InGaAlSb3 (Imm2), uniaxial strain ε = -0.5% along [001] / GGA-PBEsol / min. optical phonon freq. at Γ (imag. as negative) 41.01 1/cm